Computed values

Fe_{Al} in AlN (in the growth that favours it most, with chemical potentials relative to the elements of 0 eV for Fe and -2.23 eV for Al) was studied in r2SCAN with HSE06 band edges (remark: an unsure finite-size correction; not checked against measurements), where its E_f(q = -3, EF = E_VBM) equals 17.24 eV.

Within r2SCAN with HSE06 band edges, Fe_{Al} in Al7N8Sc in Cm (an ordered alloy, on the 2a site with 4 N neighbours at a mean 1.91 Å, in the growth that favours it most, with chemical potentials relative to the elements of 0 eV for Fe and -2.23 eV for Al) (remark: the host itself is unstable; the chemical potentials are unsure; not checked against measurements) is found to have an E_f(q = +2, EF = E_VBM) of -0.54 eV, an E_f(q = +1, EF = E_VBM) of 0.06 eV, an E_f(q = 0, EF = E_VBM) of 1.11 eV, an E_f(q = -1, EF = E_VBM) of 4.63 eV, an E_f(q = -2, EF = E_VBM) of 9.67 eV and a formation energy for EF in the middle of the band gap of 1.11 eV.